DFT results

Task: estimate the scalar-relativistic Hartree-Fock result for a free pair of neutral neon and selenium atoms (CM-frame energies, classical scattering off the repulsive wall of the lowest electronic state found) (remark: not checked against measurements).
Answer: diffusion cross section at 100 eV 2.77 Å², diffusion cross section at 300 eV 1.68 Å², diffusion cross section at 1000 eV 0.811 Å² and diffusion cross section at 3000 eV 0.366 Å²

Task: estimate the scalar-relativistic LDA result for a free pair of neutral iron and lutetium atoms (CM-frame energies, classical scattering off the repulsive wall of the lowest electronic state found) (remark: not checked against measurements).
Answer: diffusion cross section at 100 eV 3.72 Å², diffusion cross section at 300 eV 2.50 Å², diffusion cross section at 1000 eV 1.49 Å² and diffusion cross section at 3000 eV 0.826 Å²

Q: What does scalar-relativistic ωB97M-V give for an isolated pair of neutral Ge and Ru atoms (lowest electronic state found, classical scattering by the repulsive part of the potential, by centre-of-mass energy) (remark: not checked against measurements)?
A: The diffusion cross section at 100 eV is 4.31 Å², the diffusion cross section at 300 eV is 2.75 Å², the diffusion cross section at 1000 eV is 1.49 Å² and the diffusion cross section at 3000 eV is 0.803 Å².

Q: What does scalar-relativistic ωB97M-V give for an isolated pair of neutral Ga and I atoms (lowest electronic state found, classical scattering by the repulsive part of the potential, by centre-of-mass energy) (remark: not checked against measurements)?
A: The diffusion cross section at 100 eV is 4.69 Å², the diffusion cross section at 300 eV is 2.96 Å², the diffusion cross section at 1000 eV is 1.66 Å² and the diffusion cross section at 3000 eV is 0.867 Å².

Q: What does scalar-relativistic PBE0 give for a free pair of neutral sulfur and iodine atoms (CM-frame energies, classical scattering off the repulsive wall of the lowest electronic state found) (remark: not checked against measurements)?
A: The diffusion cross section at 100 eV is 4.60 Å², the diffusion cross section at 300 eV is 2.71 Å², the diffusion cross section at 1000 eV is 1.36 Å² and the diffusion cross section at 3000 eV is 0.650 Å².

Task: estimate the scalar-relativistic r2SCAN result for a free pair of neutral fluorine and bromine atoms (CM-frame energies, classical scattering off the repulsive wall of the lowest electronic state found) (remark: not checked against measurements).
Answer: diffusion cross section at 100 eV 2.61 Å², diffusion cross section at 300 eV 1.61 Å², diffusion cross section at 1000 eV 0.774 Å² and diffusion cross section at 3000 eV 0.347 Å²

Q: What does scalar-relativistic MP2 give for a free pair of neutral yttrium and platinum atoms (CM-frame energies, classical scattering off the repulsive wall of the lowest electronic state found) (remark: not checked against measurements)?
A: The diffusion cross section at 100 eV is 4.93 Å² and the diffusion cross section at 300 eV is 3.32 Å².

Q: What does scalar-relativistic r2SCAN give for a free pair of neutral arsenic and tin atoms (CM-frame energies, classical scattering off the repulsive wall of the lowest electronic state found) (remark: not checked against measurements)?
A: The diffusion cross section at 100 eV is 4.63 Å², the diffusion cross section at 300 eV is 2.98 Å², the diffusion cross section at 1000 eV is 1.68 Å² and the diffusion cross section at 3000 eV is 0.874 Å².

Task: estimate the scalar-relativistic r2SCAN result for a free pair of neutral boron and oxygen atoms (CM-frame energies, classical scattering off the repulsive wall of the lowest electronic state found) (remark: not checked against measurements).
Answer: diffusion cross section at 100 eV 1.13 Å², diffusion cross section at 300 eV 0.562 Å², diffusion cross section at 1000 eV 0.195 Å² and diffusion cross section at 3000 eV 0.0628 Å²

Q: What does scalar-relativistic LDA give for a free pair of neutral rhodium and barium atoms (CM-frame energies, classical scattering off the repulsive wall of the lowest electronic state found) (remark: not checked against measurements)?
A: The diffusion cross section at 100 eV is 5.05 Å², the diffusion cross section at 300 eV is 3.44 Å², the diffusion cross section at 1000 eV is 1.99 Å² and the diffusion cross section at 3000 eV is 1.08 Å².

Task: estimate the scalar-relativistic PBE0 result for a free pair of neutral chromium and ruthenium atoms (CM-frame energies, classical scattering off the repulsive wall of the lowest electronic state found) (remark: not checked against measurements).
Answer: diffusion cross section at 100 eV 3.57 Å², diffusion cross section at 300 eV 2.34 Å², diffusion cross section at 1000 eV 1.35 Å² and diffusion cross section at 3000 eV 0.708 Å²

Task: estimate the scalar-relativistic Hartree-Fock result for a free pair of neutral helium and boron atoms (CM-frame energies, classical scattering off the repulsive wall of the lowest electronic state found) (remark: not checked against measurements).
Answer: diffusion cross section at 100 eV 0.568 Å², diffusion cross section at 300 eV 0.223 Å² and diffusion cross section at 1000 eV 0.0550 Å²

Task: estimate the scalar-relativistic r2SCAN result for a free pair of neutral silicon and iron atoms (CM-frame energies, classical scattering off the repulsive wall of the lowest electronic state found) (remark: not checked against measurements).
Answer: diffusion cross section at 100 eV 2.87 Å², diffusion cross section at 300 eV 1.74 Å², diffusion cross section at 1000 eV 0.840 Å² and diffusion cross section at 3000 eV 0.383 Å²

Q: What does scalar-relativistic MP2 give for a free pair of neutral sodium and niobium atoms (CM-frame energies, classical scattering off the repulsive wall of the lowest electronic state found) (remark: not checked against measurements; less sure, as one determinant describes the pair poorly)?
A: The diffusion cross section at 100 eV is 3.44 Å², the diffusion cross section at 300 eV is 1.90 Å², the diffusion cross section at 1000 eV is 0.948 Å² and the diffusion cross section at 3000 eV is 0.441 Å².

Q: What does scalar-relativistic CCSD(T) give for a free pair of neutral rubidium and thallium atoms (CM-frame energies, classical scattering off the repulsive wall of the lowest electronic state found) (remark: not checked against measurements)?
A: The diffusion cross section at 100 eV is 5.60 Å², the diffusion cross section at 300 eV is 3.51 Å², the diffusion cross section at 1000 eV is 2.00 Å² and the diffusion cross section at 3000 eV is 1.09 Å².

Task: estimate the scalar-relativistic ωB97M-V result for a free pair of neutral indium and cesium atoms (CM-frame energies, classical scattering off the repulsive wall of the lowest electronic state found) (remark: not checked against measurements).
Answer: diffusion cross section at 100 eV 5.94 Å², diffusion cross section at 300 eV 3.73 Å², diffusion cross section at 1000 eV 2.11 Å² and diffusion cross section at 3000 eV 1.13 Å²

Q: What does scalar-relativistic CCSD(T) give for a free pair of neutral sulfur and tellurium atoms (CM-frame energies, classical scattering off the repulsive wall of the lowest electronic state found) (remark: not checked against measurements)?
A: The diffusion cross section at 100 eV is 4.46 Å², the diffusion cross section at 300 eV is 2.63 Å² and the diffusion cross section at 1000 eV is 1.35 Å².

Task: estimate the scalar-relativistic MP2 result for a free pair of neutral calcium and tantalum atoms (CM-frame energies, classical scattering off the repulsive wall of the lowest electronic state found) (remark: not checked against measurements; less sure, as one determinant describes the pair poorly).
Answer: diffusion cross section at 100 eV 4.20 Å², diffusion cross section at 300 eV 2.61 Å², diffusion cross section at 1000 eV 1.44 Å² and diffusion cross section at 3000 eV 0.753 Å²

Q: What does scalar-relativistic r2SCAN give for an isolated pair of neutral Rb and Pt atoms (lowest electronic state found, classical scattering by the repulsive part of the potential, by centre-of-mass energy) (remark: not checked against measurements)?
A: The diffusion cross section at 100 eV is 4.99 Å², the diffusion cross section at 300 eV is 3.30 Å², the diffusion cross section at 1000 eV is 1.91 Å² and the diffusion cross section at 3000 eV is 1.05 Å².

Task: estimate the scalar-relativistic ωB97M-V result for a free pair of neutral zinc and rhenium atoms (CM-frame energies, classical scattering off the repulsive wall of the lowest electronic state found) (remark: not checked against measurements).
Answer: diffusion cross section at 100 eV 4.42 Å², diffusion cross section at 300 eV 2.82 Å², diffusion cross section at 1000 eV 1.62 Å² and diffusion cross section at 3000 eV 0.916 Å²

Task: estimate the scalar-relativistic LDA result for a free pair of neutral potassium and cobalt atoms (CM-frame energies, classical scattering off the repulsive wall of the lowest electronic state found) (remark: not checked against measurements).
Answer: diffusion cross section at 100 eV 2.93 Å², diffusion cross section at 300 eV 1.78 Å², diffusion cross section at 1000 eV 0.970 Å² and diffusion cross section at 3000 eV 0.468 Å²

Task: estimate the scalar-relativistic LDA result for a free pair of neutral phosphorus and iodine atoms (CM-frame energies, classical scattering off the repulsive wall of the lowest electronic state found) (remark: not checked against measurements).
Answer: diffusion cross section at 100 eV 4.46 Å², diffusion cross section at 300 eV 2.60 Å², diffusion cross section at 1000 eV 1.31 Å² and diffusion cross section at 3000 eV 0.624 Å²

Q: What does scalar-relativistic ωB97M-V give for an isolated pair of neutral He and Pd atoms (lowest electronic state found, classical scattering by the repulsive part of the potential, by centre-of-mass energy) (remark: not checked against measurements)?
A: The diffusion cross section at 100 eV is 1.51 Å², the diffusion cross section at 300 eV is 0.789 Å², the diffusion cross section at 1000 eV is 0.336 Å² and the diffusion cross section at 3000 eV is 0.121 Å².

Task: estimate the scalar-relativistic MP2 result for a free pair of neutral carbon and rhodium atoms (CM-frame energies, classical scattering off the repulsive wall of the lowest electronic state found) (remark: not checked against measurements; far from CCSD(T), as second order isn't enough).
Answer: diffusion cross section at 100 eV 2.27 Å², diffusion cross section at 300 eV 1.43 Å², diffusion cross section at 1000 eV 0.695 Å² and diffusion cross section at 3000 eV 0.306 Å²